compound & space group & theory & absorption of a small sphere in water (400 to 700 nm) [μm²/μm³] & absorption of a small sphere in water (700 to 1350 nm) [μm²/μm³] \\
\hline
PtAg₄Au₃ & C2/m, No. 12 & DFT-r2SCAN & 28 & 3.4 \\
Ba₂Ag₅In₄ & Fmmm, No. 69 & DFT-r2SCAN & 19 & 4.9 \\
LaMg₂Au₄Al & R-3m, No. 166 & DFT-r2SCAN & 16 & 4.4 \\
CaGaAl & P6₃mc, No. 186 & DFT-r2SCAN & 11 & 1.1 \\
Ba2LaRh9 & R-3m & DFT-r2SCAN & 15 & 3.9 \\
Ni₂IrGa₃ & P4/mmm, No. 123 & DFT-r2SCAN & 20 & 6.9 \\
Cu2NbGe & P4/mmm & DFT-r2SCAN & 10 & 6.3 \\
Pa2CH2 & P-3m1 & DFT-r2SCAN & 14 & 8.0 \\
Ca₄PdAl₃ & Pmm2, No. 25 & DFT-r2SCAN & 35 & 6.1 \\
La₈ZnAl₂ & Immm, No. 71 & DFT-r2SCAN & 15 & 3.5 \\
Sc3HgO & Pm-3m & DFT-r2SCAN & 20 & 3.3 \\
CaYNi₄ & F-43m, No. 216 & DFT-r2SCAN & 19 & 4.4 \\
VNiGa₂ & P4/mmm, No. 123 & DFT-r2SCAN & 12 & 4.7 \\
pyrite-type OsO₂ & - & DFT-r2SCAN & 44 & 3.7 \\
hcp Ho & P6₃/mmc, No. 194 & DFT-r2SCAN & 16 & 5.6 \\
Sc₅HfAg₄ & P4/mmm, No. 123 & DFT-r2SCAN & 26 & 7.9 \\
CaPtAl₉ & P6₃/mmc, No. 194 & DFT-r2SCAN & 8.4 & 3.1 \\
Ca3Mg8Zn3 & Immm & DFT-r2SCAN & 20 & 2.4 \\
Y2RhSn4 & Amm2 & DFT-r2SCAN & 14 & 6.3 \\
NaPtIn₅ & P4/mmm, No. 123 & DFT-r2SCAN & 13 & 3.0 \\
AgAuSe & P2₁, No. 4 & r2SCAN+rVV10 & 8.1 & 2.6 \\
Sr₂Pd₄Sn₃Sb & P-4m2, No. 115 & DFT-r2SCAN & 34 & 4.3 \\
Sc₅Pt₂ & Ibam, No. 72 & DFT-r2SCAN & 17 & 5.3 \\
Sr₂BiTe & Cmcm, No. 63 & r2SCAN+rVV10 & 12 & 6.3 \\
Ag5Al4 & I4/mmm & DFT-r2SCAN & 13 & 2.5 \\
Ca₂PaRh₂ & C2/c, No. 15 & DFT-r2SCAN & 16 & 5.6 \\
MgAg₂Sb & I4/mmm, No. 139 & DFT-r2SCAN & 15 & 5.3 \\
MgGaAl & P-6m2, No. 187 & DFT-r2SCAN & 7.5 & 1.6 \\
Ti2Ni9Sb & P4/mmm & DFT-r2SCAN & 10 & 2.4 \\
YSc2Pt9 & P4/mmm & DFT-r2SCAN & 7.4 & 4.7 \\
Y₄Rh₃Ag & P4/mmm, No. 123 & DFT-r2SCAN & 26 & 6.1 \\
Zr₃Ni₂RhZn₃ & P-62m, No. 189 & DFT-r2SCAN & 12 & 7.2 \\